DFT results

Within ωB97M-V/SMD//B3LYP-D4, the first transition state in the aqueous cleavage of the Si-F bond of SiF3-F by H3PO4 (3 further explicit waters, etchant at 1 mol/L, associative path; at this point: Si-O forms and H transfer) is found to have a Si-F Wiberg bond order (bond to the leaving group) of 0.66, an intrinsic atomic orbital charge on the central Si of 2.13 e, an intrinsic atomic orbital charge on the leaving F of -0.57 e and a Si-O Wiberg bond order (forming bond) of 0.24.

Within ωB97M-V/SMD//B3LYP-D4, the second transition state in the aqueous cleavage of the Si-F bond of Si(OH)3-F by OH⁻ (3 further explicit waters, etchant at 1 mol/L, associative path; at this point: Si-F breaks) is found to have a Si-F Wiberg bond order (bond to the leaving group) of 0.24, an intrinsic atomic orbital charge on the central Si of 1.90 e and an intrinsic atomic orbital charge on the leaving F of -0.66 e.

Within ωB97M-V/SMD//B3LYP-D4, the first transition state in the aqueous cleavage of the Si-F bond of Si(OSiH3)3-F (a cluster model of fluorinated SiO2) by water (3 further explicit waters, in pure water, associative path; at this point: Si-O forms) is found to have a Si-F Wiberg bond order (bond to the leaving group) of 0.56, an intrinsic atomic orbital charge on the central Si of 1.95 e, an intrinsic atomic orbital charge on the leaving F of -0.60 e and a Si-O Wiberg bond order (forming bond) of 0.19.

Within ωB97M-V/SMD//B3LYP-D4, the intermediate in the aqueous cleavage of the Si-F bond of Si(OH)3-F by NH3 (3 further explicit waters, etchant at 1 mol/L, associative path; at this point: adduct) is found to have a Si-F Wiberg bond order (bond to the leaving group) of 0.51, an intrinsic atomic orbital charge on the central Si of 1.92 e, an intrinsic atomic orbital charge on the leaving F of -0.65 e and a Si-N Wiberg bond order (new bond) of 0.44.

the first transition state in the aqueous cleavage of the Si-F bond of Si(OSiH3)3-F (a cluster model of fluorinated SiO2) by water (helped by HF) (3 further explicit waters, etchant at 1 mol/L, associative path; at this point: Si-O forms and H transfer) was studied in ωB97M-V/SMD//B3LYP-D4, where its Si-F Wiberg bond order (bond to the leaving group) equals 0.50, its intrinsic atomic orbital charge on the central Si equals 1.91 e, its intrinsic atomic orbital charge on the leaving F equals -0.61 e and its Si-O Wiberg bond order (forming bond) equals 0.37.

Within ωB97M-V/SMD//B3LYP-D4, the third transition state in the aqueous cleavage of the Si-F bond of Si(OH)3-F by water (helped by H3PO4) (3 further explicit waters, etchant at 1 mol/L, associative path; at this point: Si-F breaks and H transfer) is found to have a Si-F Wiberg bond order (bond to the leaving group) of 0.22, an intrinsic atomic orbital charge on the central Si of 1.92 e and an intrinsic atomic orbital charge on the leaving F of -0.65 e.

Within ωB97M-V/SMD//B3LYP-D4, the second transition state in the aqueous cleavage of the Si-F bond of Si(SiH3)3-F (a cluster model of silicon after a halogen's etch) by water (helped by NH3) (3 further explicit waters, etchant at 1 mol/L, associative path; at this point: Si-F breaks) is found to have a Si-F Wiberg bond order (bond to the leaving group) of 0.15, an intrinsic atomic orbital charge on the central Si of 0.62 e and an intrinsic atomic orbital charge on the leaving F of -0.70 e.

the third transition state in the aqueous cleavage of the Si-F bond of Si(OH)F2-F by water (helped by HF) (3 further explicit waters, etchant at 1 mol/L, associative path; at this point: Si-F breaks and 3 H transfers) was studied in ωB97M-V/SMD//B3LYP-D4, where its Si-F Wiberg bond order (bond to the leaving group) equals 0.21, its intrinsic atomic orbital charge on the central Si equals 2.02 e and its intrinsic atomic orbital charge on the leaving F equals -0.58 e.

Within ωB97M-V/SMD//B3LYP-D4, the first intermediate in the aqueous cleavage of the Si-F bond of Si(OSiH3)3-F (a cluster model of fluorinated SiO2) by water (helped by NH3) (3 further explicit waters, etchant at 1 mol/L, associative path; at this point: adduct) is found to have a Si-F Wiberg bond order (bond to the leaving group) of 0.48, an intrinsic atomic orbital charge on the central Si of 1.91 e and an intrinsic atomic orbital charge on the leaving F of -0.62 e.

Si(OSiH3)2(OH)-F(aq) (before any attack on the bond shown by the dash) was studied in ωB97M-V/SMD//B3LYP-D4, where its Si-F Wiberg bond order (bond to the leaving group) equals 0.62, its intrinsic atomic orbital charge on the central Si equals 2.02 e, its intrinsic atomic orbital charge on the leaving F equals -0.58 e, its HOMO energy equals -11.228 eV and its LUMO energy (may be a diffuse state) equals 0.647 eV.

Within ωB97M-V/SMD//B3LYP-D4, the intermediate in the aqueous cleavage of the Si-F bond of SiH3-F by water (helped by HF) (3 further explicit waters, etchant at 1 mol/L, associative path; at this point: adduct) is found to have a Si-F Wiberg bond order (bond to the leaving group) of 0.54, an intrinsic atomic orbital charge on the central Si of 1.07 e, an intrinsic atomic orbital charge on the leaving F of -0.63 e and a Si-O Wiberg bond order (new bond) of 0.18.

Within ωB97M-V/SMD//B3LYP-D4, the second transition state in the aqueous cleavage of the Si-F bond of Si(OH)3-F by NH3 (3 further explicit waters, etchant at 1 mol/L, associative path; at this point: Si-F breaks) is found to have a Si-F Wiberg bond order (bond to the leaving group) of 0.15, an intrinsic atomic orbital charge on the central Si of 1.90 e and an intrinsic atomic orbital charge on the leaving F of -0.65 e.

Within ωB97M-V/SMD//B3LYP-D4, the second intermediate in the aqueous cleavage of the Si-F bond of Si(OH)3-F by water (helped by NH3) (3 further explicit waters, etchant at 1 mol/L, associative path; at this point: adduct) is found to have a Si-F Wiberg bond order (bond to the leaving group) of 0.47, an intrinsic atomic orbital charge on the central Si of 1.91 e and an intrinsic atomic orbital charge on the leaving F of -0.67 e.

Within ωB97M-V/SMD//B3LYP-D4, aqueous Si(OH)F2-F (before any attack on the bond shown by the dash) is found to have a Si-F Wiberg bond order (bond to the leaving group) of 0.66, an intrinsic atomic orbital charge on the central Si of 2.16 e, an intrinsic atomic orbital charge on the leaving F of -0.57 e, a HOMO energy of -13.021 eV and a LUMO energy (may be a diffuse state) of 0.587 eV.

Within ωB97M-V/SMD//B3LYP-D4, the second transition state in the aqueous cleavage of the Si-F bond of Si(OSiH3)3-F (a cluster model of fluorinated SiO2) by water (helped by HF) (3 further explicit waters, etchant at 1 mol/L, associative path; at this point: Si-F breaks) is found to have a Si-F Wiberg bond order (bond to the leaving group) of 0.26, an intrinsic atomic orbital charge on the central Si of 1.90 e and an intrinsic atomic orbital charge on the leaving F of -0.59 e.

the second intermediate in the aqueous cleavage of the Si-F bond of Si(OH)3-F by water (helped by NH4⁺) (3 further explicit waters, etchant at 1 mol/L, associative path; at this point: adduct) was studied in ωB97M-V/SMD//B3LYP-D4, where its Si-F Wiberg bond order (bond to the leaving group) equals 0.49, its intrinsic atomic orbital charge on the central Si equals 1.92 e and its intrinsic atomic orbital charge on the leaving F equals -0.66 e.

the second transition state in the aqueous cleavage of the Si-F bond of Si(OSiH3)3-F (a cluster model of fluorinated SiO2) by acid hydrolysis with H3O⁺ (3 further explicit waters, etchant at 1 mol/L, associative path; at this point: Si-F breaks and 2 H transfers) was studied in ωB97M-V/SMD//B3LYP-D4, where its Si-F Wiberg bond order (bond to the leaving group) equals 0.16, its intrinsic atomic orbital charge on the central Si equals 1.93 e and its intrinsic atomic orbital charge on the leaving F equals -0.57 e.

Within ωB97M-V/SMD//B3LYP-D4, aqueous SiF3-F (before any attack on the bond shown by the dash) is found to have a Si-F Wiberg bond order (bond to the leaving group) of 0.68, an intrinsic atomic orbital charge on the central Si of 2.23 e, an intrinsic atomic orbital charge on the leaving F of -0.56 e, a HOMO energy of -15.224 eV and a LUMO energy (may be a diffuse state) of 0.583 eV.

the first transition state in the aqueous cleavage of the Si-F bond of Si(OH)3-F by NH3 (3 further explicit waters, etchant at 1 mol/L, associative path; at this point: Si-N forms) was studied in ωB97M-V/SMD//B3LYP-D4, where its Si-F Wiberg bond order (bond to the leaving group) equals 0.57, its intrinsic atomic orbital charge on the central Si equals 1.96 e, its intrinsic atomic orbital charge on the leaving F equals -0.62 e and its Si-N Wiberg bond order (forming bond) equals 0.14.

the first transition state in the aqueous cleavage of the Si-F bond of Si(OH)F2-F by water (helped by HF) (3 further explicit waters, etchant at 1 mol/L, associative path; at this point: Si-O forms) was studied in ωB97M-V/SMD//B3LYP-D4, where its Si-F Wiberg bond order (bond to the leaving group) equals 0.58, its intrinsic atomic orbital charge on the central Si equals 2.06 e, its intrinsic atomic orbital charge on the leaving F equals -0.61 e and its Si-O Wiberg bond order (forming bond) equals 0.25.

Within ωB97M-V/SMD//B3LYP-D4, the second transition state in the aqueous cleavage of the Si-F bond of Si(SiH3)3-F (a cluster model of silicon after a halogen's etch) by OH⁻ (1 further explicit water, etchant at 1 mol/L, associative path; at this point: Si-F breaks) is found to have a Si-F Wiberg bond order (bond to the leaving group) of 0.19, an intrinsic atomic orbital charge on the central Si of 0.67 e and an intrinsic atomic orbital charge on the leaving F of -0.70 e.

the intermediate in the aqueous cleavage of the Si-F bond of Si(SiH3)3-F (a cluster model of silicon after a halogen's etch) by water (6 further explicit waters, in pure water, associative path; at this point: adduct) was studied in ωB97M-V/SMD//B3LYP-D4, where its Si-F Wiberg bond order (bond to the leaving group) equals 0.48, its intrinsic atomic orbital charge on the central Si equals 0.51 e, its intrinsic atomic orbital charge on the leaving F equals -0.61 e and its Si-O Wiberg bond order (new bond) equals 0.17.

the second transition state in the aqueous cleavage of the Si-F bond of SiH(SiH3)2-F (a cluster model of silicon after a halogen's etch) by acid hydrolysis with H3O⁺ (3 further explicit waters, etchant at 1 mol/L, associative path; at this point: Si-F breaks and 2 H transfers) was studied in ωB97M-V/SMD//B3LYP-D4, where its Si-F Wiberg bond order (bond to the leaving group) equals 0.16, its intrinsic atomic orbital charge on the central Si equals 0.59 e and its intrinsic atomic orbital charge on the leaving F equals -0.56 e.

Within ωB97M-V/SMD//B3LYP-D4, the first transition state in the aqueous cleavage of the Si-F bond of Si(OH)2F-F by acid hydrolysis with H3O⁺ (3 further explicit waters, etchant at 1 mol/L, associative path; at this point: Si-O forms) is found to have a Si-F Wiberg bond order (bond to the leaving group) of 0.62, an intrinsic atomic orbital charge on the central Si of 2.06 e, an intrinsic atomic orbital charge on the leaving F of -0.59 e and a Si-O Wiberg bond order (forming bond) of 0.11.

the intermediate in the aqueous cleavage of the Si-F bond of SiH2(SiH3)-F (a cluster model of silicon after a halogen's etch) by water (helped by HF) (3 further explicit waters, etchant at 1 mol/L, associative path; at this point: adduct) was studied in ωB97M-V/SMD//B3LYP-D4, where its Si-F Wiberg bond order (bond to the leaving group) equals 0.48, its intrinsic atomic orbital charge on the central Si equals 0.88 e, its intrinsic atomic orbital charge on the leaving F equals -0.62 e and its Si-O Wiberg bond order (new bond) equals 0.23.

the first transition state in the aqueous cleavage of the Si-F bond of Si(SiH3)3-F (a cluster model of silicon after a halogen's etch) by OH⁻ (4 further explicit waters, etchant at 1 mol/L, associative path; at this point: Si-O forms and H transfer) was studied in ωB97M-V/SMD//B3LYP-D4, where its Si-F Wiberg bond order (bond to the leaving group) equals 0.51, its intrinsic atomic orbital charge on the central Si equals 0.55 e, its intrinsic atomic orbital charge on the leaving F equals -0.64 e and its Si-O Wiberg bond order (forming bond) equals 0.16.

Within ωB97M-V/SMD//B3LYP-D4, the second transition state in the aqueous cleavage of the Si-F bond of SiH(SiH3)2-F (a cluster model of silicon after a halogen's etch) by OH⁻ (3 further explicit waters, etchant at 1 mol/L, associative path; at this point: Si-F breaks) is found to have a Si-F Wiberg bond order (bond to the leaving group) of 0.20, an intrinsic atomic orbital charge on the central Si of 0.76 e and an intrinsic atomic orbital charge on the leaving F of -0.69 e.

the third transition state in the aqueous cleavage of the Si-F bond of SiF3-F by HO2⁻ (keeping its O-O bond) (3 further explicit waters, etchant at 1 mol/L, associative path; at this point: 3 H transfers) was studied in ωB97M-V/SMD//B3LYP-D4, where its Si-F Wiberg bond order (bond to the leaving group) equals 0.50, its intrinsic atomic orbital charge on the central Si equals 1.96 e and its intrinsic atomic orbital charge on the leaving F equals -0.66 e.

the second transition state in the aqueous cleavage of the Si-F bond of SiF3-F by H3PO4 (3 further explicit waters, etchant at 1 mol/L, associative path; at this point: Si-O forms) was studied in ωB97M-V/SMD//B3LYP-D4, where its Si-F Wiberg bond order (bond to the leaving group) equals 0.53, its intrinsic atomic orbital charge on the central Si equals 2.05 e, its intrinsic atomic orbital charge on the leaving F equals -0.62 e and its Si-O Wiberg bond order (forming bond) equals 0.05.